First-principles data

At the optB86b-vdW level, As replacing Se (As_Se) (site 1 of 6) in HfZrSnSe6 (P3m1, No. 156) (1 in every 24 substituted) (remark: doubtful: it includes the strain energy of another functional's geometry) shows a substitution energy E_sub of 1.45 eV.